m-HfO2, interstitial Mo atom (Mo_i), net spin 0 μB at charge 0 and 1 μB at charge -1, in a metastable form at charge 0 | DFT (r2SCAN) (remark: a lower electronic state was found; from an extrapolated curve; such barriers missed their lab check, and real ones can be far lower) | Marcus barrier height for electron trapping at the defect with charge 0 0.06 eV
In-Ga-Zn oxide (amorphous, 10:1:1 metal atomic ratio), In atom (bonded to 6 O; 2.46 Å from the defect) at interstitial H (charge -1; as a hydroxyl; nearest metals In at 2.4 Å, In at 2.5 Å, In at 2.6 Å, In at 2.9 Å and In at 3.1 Å) | LAK on r2SCAN geometries (remark: such values missed their lab check, which had only other elements; a learned potential made the glass; it may ionize in a larger cell; metals trap two of the electrons, and in HSE06 such forms are almost never as stable as charge +1; the sign means little, as η is near 1) | indium-115 quadrupolar coupling C_Q 153 MHz
AlCl3 adsorbed on a free monolayer of MoS2, coverage 0.72 per nm², intact | RPBE-D3//r2SCAN+rVV10 (remark: not checked against measurements) | adsorption energy referenced to half a gas-phase Al2Cl6 molecule -0.24 eV
CH2OH(ads) → CHOH(ads) + H(ads) on Al-terminated RuAl(100) | RPBE//rev-vdW-DF2 | forward barrier Ea,fwd, referenced to the adsorbed reactant 2.07 eV
AlCl3I(ads) → AlCl3(ads) + I(ads) on Al-terminated γ-TiAl(110) | rev-vdW-DF2 (remark: this method missed its lab check) | forward barrier Ea,fwd, referenced to the adsorbed reactant 0.71 eV
ScF3(100) at its fivefold site, ligand transfer F* + HCl → Cl* + HF, which hands Cl to a top Sc atom (originally bonded to 5 F), 1.62 nm² cell | r2SCAN+rVV10 (remark: this method missed its lab check on barriers; a barrierless path may exist; a higher saddle may lie on the way; a lower path may exist; the saddle covers only a later part of the step; the saddle may be that of another motion) | barrier height measured from the initial state of the reaction path 0.72 eV | ΔETS (relative to the separated reactants) -0.29 eV | overall energy barrier, desorption included (largest energy rise from any state to any later state) 1.05 eV
N vacancy near the interface of a Si3N4 layer on the polar faces of Al0.25Ga0.75N, 4.0 Å into the amorphous Si3N4 from interface 2, the N face, (000-1), of Al0.25Ga0.75N against Si3N4, at a site bonded to 3 Si | HISS (remark: one site in one model; shallow levels aren't counted; the defect moves or rebonds away from this site) | most stable defect charge state with the Fermi energy at the valence-band maximum of Al0.25Ga0.75N 3 e | stable charge state at the CBM of Al0.25Ga0.75N -1 e
a free-standing (11-20) film of 10 cation layers cut from wurtzite (P63mc) ZnO, with 1 HCl taken up on each face per 29 Å² cell | r2SCAN+rVV10 (remark: the same calculation in HSE06 missed its lab check; sensitive to the arrangement of H; the k-mesh can miss a band edge) | mean bulk-based ionization potential (IP) of the top and bottom surfaces 7.16 eV
hydroxylated monoclinic ZrO2(-111), with 4.5 bridging OH per nm², reaction [C4H10O3P]H* + Hf(NMe2)4 → [C4H10O3P]Hf(NMe2)3* + HNMe2 (Hf(NMe2)4 = tetrakis(dimethylamido)hafnium) at a full inhibitor layer of butylphosphonic acid (bound by BuPO3H2 + OH* → PC4H10O3* + H2O; 4.5 per nm²), 1.33 nm² cell | HSE06-D3(BJ)//r2SCAN+rVV10 (remark: not checked against measurements; a product has no bond to the surface, and might desorb; other bonds change too; the reference layer relaxed to a lower form; the separated products may be too high) | reaction energy between isolated reactants and isolated products -0.82 eV
otherwise H-passivated (110) surface of Si, band of the antisymmetric stretch of H bonded to Ge and Si (one mode per cell) at the reacting site after the step GeH3* → GeH* + H2(g) (at two bonded surface atoms (Si-GeH3 and Si-H)), 1.3 nm² cell | rev-vdW-DF2 (remark: not checked against measurements; the product may have lower forms) | IR intensity per cell with the field normal to the surface 38 km/mol
amorphous SiO2 with 4.1×10¹⁴ OH/cm², reaction O-H* + Hf(NEtMe)4 → O-Hf(NEtMe)3* + HNEtMe (Hf(NEtMe)4 = tetrakis(ethylmethylamido)hafnium) at a full inhibitor layer of (dimethylamino)trimethylsilane (bound by SiMe3(NMe2) + H* → SiC3H9* + C2H7N; 2.8 per nm²), less one molecule per cell,, 1.45 nm² cell, gas at 10 Pa | transition-state theory on optB88-vdW//r2SCAN+rVV10 (remark: not checked against measurements; from a constrained structure, not a true saddle; one patch of a glass that a learned potential made; the slab has a lower form; with estimated vibrations) | log10 of the site-normalised net rate (s⁻¹) at 150 °C, parallel reactions not considered 0.2 | log10 of the site-normalised net rate (s⁻¹) at 250 °C, parallel reactions not considered -1.3 | log10 of the site-normalised net rate (s⁻¹) at 350 °C, parallel reactions not considered -2.4
clean NiAl(110) slab, N atom (in C6H18N3Si; bonded to 2 C and Si) of reacted SiH(NMe2)3 (split into C6H18N3Si (on Al and Ni) and H (on Ni)), coverage 1.08 per nm² | r2SCAN on r2SCAN+rVV10 geometries (remark: other products may be lower) | ground-state QTAIM charge of N -1.55 e